DFT results

| Compound | Symmetry | System | Method | Remark | Result |
|---|---|---|---|---|---|
| SnTeS4 | P-1 | -0.5% biaxial strain in the (100) plane | SevenNet-l3i5+D3(BJ) (machine-learned potential) | - | strain energy 0.227 meV/atom; average in-plane stress (σxx + σyy)/2 (tensile > 0) -0.319 GPa |
| ordered MgTe₀.₂Se₀.₈ | Immm | +2% biaxial strain in the (100) plane, other dimensions held | CHGNet 0.3.0 (machine-learned potential) | - | strain energy 7.439 meV/atom; average in-plane stress (σxx + σyy)/2 (tensile > 0) 2.457 GPa |
| stannite Cu₂CdSnS₄ | I4̄2m | +1% uniaxial strain along [110], other dimensions held | SOGGA | - | strain energy 0.669 meV/atom; uniaxial tensile stress (negative in compression) 1.207 GPa |
| ZnSc4As4S | R3m | -1.5% uniaxial strain along [11-20] | MACE-MPA-0+D3(BJ) (machine-learned potential) | - | strain energy 0.070 meV/atom; uniaxial tensile stress (negative in compression) -0.264 GPa |
| pyrochlore In₂Si₂O₇ | - | +5.4% shear strain between [001] and [110] | PET-OMAD-S (machine-learned potential) | - | strain energy 7.041 meV/atom; shearing stress 4.366 GPa |
| ordered Zr₀.₅Ti₀.₅S₂ | P2/m | +1.5% biaxial strain in the (100) plane | LDA | - | strain energy 3.986 meV/atom; average in-plane stress (σxx + σyy)/2 (tensile > 0) 2.555 GPa |
| Ba2PbTe3 | P-3m1 | +2% biaxial strain in the (0001) plane | PBEsol | - | strain energy 4.048 meV/atom; average in-plane stress (σxx + σyy)/2 (tensile > 0) 0.840 GPa |
| corundum-type V₂O₃ | - | +3% uniaxial strain along [11-20] | PBEsol | doubtful | strain energy 6.140 meV/atom; uniaxial tensile stress (negative in compression) 6.977 GPa |
| paraelectric BaAl₂O₄ | - | -2.4% biaxial strain in the (0001) plane | optPBE-vdW | - | strain energy 10.89 meV/atom; average in-plane stress (σxx + σyy)/2 (tensile > 0) -4.676 GPa |
| Co₃Ni₇ | Amm2 | -1% uniaxial strain along [100] | EAM (force field) | - | strain energy 0.800 meV/atom; uniaxial tensile stress (negative in compression) -2.126 GPa |
| RbAuSe | Cmcm | +2% biaxial strain in the (001) plane | PBEsol | - | strain energy 1.969 meV/atom; average in-plane stress (σxx + σyy)/2 (tensile > 0) 0.493 GPa |
| Ag₇Ga₂ | P3̄m1 | +2% uniaxial strain along [0001], other dimensions held | PBEsol | doubtful | strain energy 2.748 meV/atom |
| LiNbCoAl | F4̄3m | -2.4% uniaxial strain along [110], other dimensions held | PET-OMat-S (machine-learned potential) | - | strain energy 6.694 meV/atom; uniaxial tensile stress (negative in compression) -6.840 GPa |
| CoCu₃Al₆ | P3m1 | -1.5% uniaxial strain along [1-100] | EAM (force field) | - | strain energy 0.345 meV/atom; uniaxial tensile stress (negative in compression) -0.550 GPa |
| body-centered tetragonal NbO₂ | I4₁/a | +1.2% shear strain between [001] and [110] | r2SCAN+D3(BJ)-ATM | - | strain energy 0.474 meV/atom; shearing stress 1.119 GPa |
| C₆HF₅O | Cc | -3% uniaxial strain along [100], other dimensions held | PET-OMat-S+D3(BJ) (machine-learned potential) | - | strain energy 0.727 meV/atom; uniaxial tensile stress (negative in compression) -0.705 GPa |
| ZrSe₃ | - | 2D sheet, +1.2% biaxial strain in its plane | LDA | - | strain energy 1.837 meV/atom; average in-plane stress (tensile positive) 1.351 N/m |
| Cr₂B | Fddd | +1.5% uniaxial strain along [100] | r2SCAN | - | strain energy 3.225 meV/atom; uniaxial tensile stress (negative in compression) 7.563 GPa |
| MgFePd6 | P4/mmm | -2% biaxial strain in the (001) plane | EAM (force field) | - | strain energy 5.312 meV/atom; average in-plane stress (σxx + σyy)/2 (tensile > 0) -3.035 GPa |
| Ba₃Sc₂Bi₄ | C2/m | +1.5% biaxial strain in the (100) plane, other dimensions held | PBEsol | - | strain energy 2.972 meV/atom; average in-plane stress (σxx + σyy)/2 (tensile > 0) 0.910 GPa |
| Nb₄VRh₅ | P4/mmm | +0.75% biaxial strain in the (001) plane | r2SCAN | doubtful | strain energy 1.953 meV/atom |
| CuNiO₂ | I4₁22 | +3% biaxial strain in the (100) plane, other dimensions held | r2SCAN | doubtful | strain energy 25.21 meV/atom |
| Cs₂InBiI₆ | Fm3̄m | +3% biaxial strain in the (111) plane, other dimensions held | LDA | - | strain energy 9.119 meV/atom; average in-plane stress (σxx + σyy)/2 (tensile > 0) 0.950 GPa |
| SrMgSi | Pnma | +1% uniaxial strain along [100] | PBEsol | - | strain energy 0.685 meV/atom; uniaxial tensile stress (negative in compression) 0.911 GPa |